With DFT (r2SCAN), we obtain for the (11-20) SnSi₃ surface (space group R3m, #160) (8.1 Å film, hydrogen-capped) an electron affinity χ of 3.43 eV.
With MS2, we obtain for a sheet of SnHfO3 an electron affinity χ of 2.09 eV.
With DFT (PBE), we obtain for the (001) surface of orthorhombic-I HfO2 (space group Pbca) (5.0 Å film) an electron affinity χ of 4.05 eV. Measurements on HfO2 (phase not stated) find an electron affinity of 2.7 eV.
Calculations on the (110) rock salt PbTe surface (11.5 Å film) with DFT (PBE) yield an electron affinity χ of 4.20 eV. Experimentally, PbTe (Fm-3m) has an electron affinity of 4.6 eV.
With DFT (PBEsol), we obtain for a (001)-oriented surface of karrooite (MgTi₂O₅) (5.0 Å film) an electron affinity χ of 3.23 eV.
Calculations on a 2D sheet of BAs (space group P6₃/mmc, #194) (2 layers) with DFT (r2SCAN) yield an electron affinity χ of 4.73 eV.
Calculations on a 2D sheet of GaS with hybrid DFT (HSE06) yield an electron affinity χ of 3.55 eV.
Calculations on the (001) surface of scheelite-type PbWO4 (space group I41/a) (6.1 Å film) with DFT (PBEsol) yield an electron affinity χ of 3.86 eV.
With HSE06@PBE, we obtain for the (11-20) Ca₂NI surface (space group R-3m, #166) (5.6 Å film) an electron affinity χ of 2.27 eV.
Calculations on the (11-20) MgZnO₂ surface (space group R3m, #160) (6.5 Å film) with HSE06@PBE yield an electron affinity χ of 3.27 eV.
With DFT (PBEsol), we obtain for the (110) surface of ThSiO4 (space group I41/amd) (10.1 Å film) an electron affinity χ of 2.82 eV.
Calculations on a (110) slab of BSb (about 8 Å thick, with N for the outermost Sb) with DFT (PBE) yield an electron affinity χ of 5.38 eV.
With DFT (r2SCAN), we obtain for the (010) marcasite-type OsP₂ surface (space group Pnnm, #58) (8.8 Å film) an electron affinity χ of 5.12 eV.
Calculations on the (10-11) SnGe₂ surface (space group P-3m1, #164) (3.5 Å film, hydrogen-capped) with DFT (r2SCAN) yield an electron affinity χ of 4.47 eV.
With DFT (PBE), we obtain for the (11-20) Al₂PAs surface (space group P3m1, #156) (4.0 Å film) an electron affinity χ of 3.71 eV.
With PBE+D3(BJ), we obtain for the (001) orthorhombic SrCuO₂ surface (7.8 Å film) an electron affinity χ of 3.32 eV.